bare Ru(0001), reaction [C6H8]H* + RuO4 → [C6H8]ORuO2(OH)* at a full inhibitor layer of 1-hexyne (bound by BuCCH → C6H9* + ½ H2; 6.3 per nm²), 1.57 nm² cell, gas at 10 Pa / transition-state theory on optB88-vdW//r²SCAN+rVV10 (remark: not checked against measurements; an unconfirmed saddle; with estimated vibrations) / decadic logarithm of the reverse reaction rate constant, k in s⁻¹, at 250 °C -4.2 / log10 of the reactive sticking coefficient at 250 °C -8.5
bare Cu(100), reaction Ru(EtCp)2 → C14H17Ru* + H* (by C-H scission; Ru(EtCp)2 = bis(ethylcyclopentadienyl)ruthenium) at a full inhibitor layer of butanethiol (bound by BuSH → C4H9S* + ½ H2; 5.9 per nm²), less one molecule per cell,, 1.01 nm² cell, gas at 10 Pa / transition-state theory on optB88-vdW//r²SCAN+rVV10 (remark: not checked against measurements; a higher saddle may lie on the way; a surface atom is drawn up, over an unknown barrier; the reference layer relaxed to a lower form; with estimated vibrations) / decadic logarithm of the reverse reaction rate constant, k in s⁻¹, at 250 °C 4.7
clean TiN(100), reaction SiC3H9* + Cl* → SiC2H6Cl* + CH3* at a full inhibitor layer of chlorotrimethylsilane (bound by SiMe3Cl → SiC3H9* + Cl*; 2.2 per nm²), supercell area of 1.78 nm² / transition-state theory on r²SCAN+rVV10 (remark: this method missed its lab check on layers' densities and losses; the products may lie far above their lowest places; with estimated vibrations) / decadic logarithm of the reverse reaction rate constant, k in s⁻¹, at 250 °C 8.1
bare W(110), reaction C7H18NSi* → CH2* + C6H16NSi* at a full inhibitor layer of (diethylamino)trimethylsilane (bound by SiMe3(NEt2) → SiC7H18N* + ½ H2; 2.0 per nm²), 1.48 nm² cell / transition-state theory on rev-vdW-DF2//r²SCAN+rVV10 (remark: r2SCAN+rVV10 missed its lab check on layers' densities and losses; the products may lie far above their lowest places; with estimated vibrations) / decadic logarithm of the reverse reaction rate constant, k in s⁻¹, at 250 °C 7.6
amorphous HfO₂ with 6.7 OH per 100 Å² of surface, reaction O-H* + SiMe2(nOct)(NMe2) → O-SiMe2(nOct)* + HNMe2 (SiMe2(nOct)(NMe2) = (dimethylamino)dimethyl(octyl)silane), surface cell area 2.39 nm², p = 10 Pa / transition-state theory on optB88-vdW//r²SCAN+rVV10 (remark: r2SCAN+rVV10 missed its lab check on sticking probabilities; a lower path may exist; one patch of a glass that a learned potential made) / decadic logarithm of the reverse reaction rate constant, k in s⁻¹, at 250 °C -4.8 / log10 of the reactive sticking coefficient at 250 °C -6.7
bare Mo(110), reaction HfCp2Me2 → HfC6H8* + C5H5* + CH3* (in which further bonds part too; HfCp2Me2 = bis(cyclopentadienyl)dimethylhafnium), 1.12 nm² cell, gas at 10 Pa / transition-state theory on rev-vdW-DF2//r²SCAN+rVV10 (remark: this method missed its lab check on sticking probabilities; a higher saddle may lie on the way; other bonds change too; the saddle covers only part of the step; with estimated vibrations) / decadic logarithm of the reverse reaction rate constant, k in s⁻¹, at 250 °C -2.7 / log10 of the reactive sticking coefficient at 250 °C 0.0
amorphous Al₂O₃ with 7.2 OH per 100 Å² of surface, reaction [C6H5FN]* + MoCl5 → Cl* + [C6H5FN]MoCl4 at a full inhibitor layer of FC6H4NH2 (bound by FC6H4NH2 + OH* → C6H5NF* + H2O; 3.6 per nm²), surface cell area 1.11 nm², p = 10 Pa / transition-state theory on r²SCAN+rVV10 (remark: not checked against measurements; from a constrained structure, not a true saddle; in the adsorbed product the ligand only bridges to the surface; one patch of a glass that a learned potential made; the constraint may raise the top; the slab has a lower form; with estimated vibrations) / decadic logarithm of the reverse reaction rate constant, k in s⁻¹, at 400 °C 11.8
wurtzite CoO(0001) with 5.7 bridging OH per nm² (a model of cobalt's native oxide), reaction O-H* + Ru(tmm)(CO)3 → O-Ru(CO)3(tmm·H)* (Ru(tmm)(CO)3 = tricarbonyl(trimethylenemethane)ruthenium) at a full inhibitor layer of butylphosphonic acid (bound by BuPO3H2 → PC4H10O3* + H*; 2.8 per nm²), 1.40 nm² cell, gas at 10 Pa / transition-state theory on rev-vdW-DF2//r²SCAN+rVV10 (remark: not checked against measurements; a higher saddle may lie on the way; a product has no bond to the surface, and might desorb; a surface atom is drawn up, over an unknown barrier; an unconfirmed saddle; other bonds change too; the true top may be higher; this method nearly closes the oxide's gap; with estimated vibrations) / decadic logarithm of the reverse reaction rate constant, k in s⁻¹, at 250 °C 6.5
clean C54-TiSi₂(001), reaction C5H7O2* + H2O → Hacac + OH* at a full inhibitor layer of acetylacetone (enol) (bound by Hacac → C5H7O2* + H*; 2.6 per nm²), surface cell area 1.57 nm², p = 10 Pa / transition-state theory on optB88-vdW//r²SCAN+rVV10 (remark: r2SCAN+rVV10 missed its lab check on layers' densities and losses; a structure isn't fully relaxed; the slab has a lower form) / decadic logarithm of the reverse reaction rate constant, k in s⁻¹, at 250 °C 10.3 / Arrhenius activation energy for product desorption into the gas phase at 250 °C 1.65 eV / base-10 logarithm of the product desorption rate constant in s⁻¹ at 250 °C 2.2